Computed values

* delafossite AgInO2, Zr_In defect, 1 of 7 replaced: DFT (LDA) (remark: doubtful: it includes the strain energy of another functional's geometry) substitution energy -4.20 eV
* NaO3Cl (space group P213), Sr substituting for Na, 1 in 8: r²SCAN+D4 substitution energy 0.49 eV
* rhombohedral Ba2AuO2Cl (space group R-3m, rhombohedral), I_Cl defect, 1 of 7 replaced: r²SCAN+D3(BJ)-ATM substitution energy 1.17 eV
* YOCl (space group R-3m), S substituting for Cl, 1 in 8: r²SCAN+D3(BJ) substitution energy 3.41 eV
* cubic PoSe3 (space group Im-3m, cubic), Ag_Po defect, 1 of 16 replaced: DFT-r2SCAN (remark: doubtful: the cells may differ in a second way, such as a distortion that only some of them made, so their differences needn't come from the stated change) substitution energy -1.48 eV
* La4PoTe3 (space group Pm-3m), Sn substituting for Po, 1 in 4: optB88-vdW (remark: doubtful: it includes the strain energy of another functional's geometry) substitution energy 0.53 eV
* tetragonal silver manganese tin sulfide (Ag2MnSnS4) (space group I-42m, tetragonal), Co_Ag defect, 1 of 8 replaced: DFT-PBEsol substitution energy 0.57 eV
* PtNi2Al3 (space group P4/mmm), Pb substituting for Al (14-fold site), 1 in 12: DFT-PBEsol (remark: doubtful) substitution energy 2.73 eV
* tetragonal plutonium ruthenium silicide (PuRu2Si2) (space group I4/mmm, tetragonal), Hf_Pu defect, 1 of 5 replaced: DFT-r2SCAN substitution energy 0.55 eV
* HfTaAg (space group P4/nmm), Mo substituting for Ta, 1 in 8: r²SCAN+SOC (remark: doubtful: it includes the strain energy of another functional's geometry) substitution energy -0.28 eV
* monoclinic cesium bismuth nitride (CsBiN) (space group C2/m, monoclinic), P_N defect, 1 of 8 replaced: DFT-PBEsol substitution energy 0.50 eV
* rhombohedral magnesium copper germanide (Mg2Cu3Ge) (space group R-3m, rhombohedral), Si_Ge defect, 1 of 4 replaced: PET-MAD-S 1.6 (machine-learned potential) substitution energy -0.26 eV
* orthorhombic hafnium nickel aluminum antimonide (Hf2Ni2AlSb) (space group Fdd2, orthorhombic), Nb_Hf defect, 1 of 8 replaced: PET-MAD-S 1.6 (machine-learned potential) substitution energy 1.04 eV
* hexagonal calcium platinum germanide (Ca2PtGe3) (space group P6/mmm, hexagonal), Na_Ca defect (next to 8 Ge and 4 Pt), 1 of 8 replaced: DFT-HSE06 (remark: doubtful: it includes the strain energy of another functional's geometry) substitution energy 1.69 eV
* Cd3ZnS4 (space group P3m1), Mn substituting for Zn (site 1 of 2), 1 in 6: DFT-PBEsol substitution energy 0.63 eV
* trigonal Hf3ZrS7Te (space group P3m1, trigonal), Bi_Zr defect, 1 of 4 replaced: r²SCAN+D3(BJ)-ATM (remark: doubtful: it includes the strain energy of another functional's geometry) substitution energy 4.51 eV
* hexagonal Co-Cu-In compound CoCuIn2 (space group P6/mmm, hexagonal), Pb_In defect (next to 6 Cu), 1 of 18 replaced: r²SCAN+rVV10 substitution energy 0.77 eV
* cubic Mn-Co-Al compound Mn2CoAl (space group F-43m, cubic), Ga_Co defect, 1 of 8 replaced: MS0 (remark: doubtful: it includes the strain energy of another functional's geometry) substitution energy 0.50 eV
* Ag8SF6 (space group R-3), O substituting for F, 1 in 12: DFT-PBEsol substitution energy 2.10 eV
* TiPo (space group P63/mmc), Sb substituting for Po, 1 in 18: DFT-r2SCAN (remark: doubtful: the cells may differ in a second way, such as a distortion that only some of them made, so their differences needn't come from the stated change) substitution energy -1.45 eV
* orthorhombic Hf2Zr2CN (space group Cmmm, orthorhombic), Se_N defect, 1 of 4 replaced: DFT-r2SCAN (remark: doubtful) substitution energy 2.96 eV
* tetragonal MnRhAsO (space group P4/nmm, tetragonal), Cl_O defect, 1 of 8 replaced: DFT-r2SCAN substitution energy 2.54 eV
* TaIr3 (space group R-3m), Nb substituting for Ta (site 1 of 2), 1 in 12: DFT (LDA) (remark: doubtful: it includes the strain energy of another functional's geometry) substitution energy 0.34 eV
* Al5PSb4 (space group Cm), Ge substituting for P, 1 in 5: DFT-PBEsol (remark: doubtful) substitution energy 1.41 eV